First-principles data

- ScTi2Sb in Cmcm: r²SCAN principal component of the electric field gradient at the scandium site -1.63 ×10²¹ V/m², quadrupole asymmetry parameter for scandium 0.01, Sc quadrupolar coupling magnitude 8.66 MHz, max. NQR freq. (Sc) 1.86 MHz, principal component of the electric field gradient at the antimony site 3.80 ×10²¹ V/m², quadrupole asymmetry parameter for antimony 0.03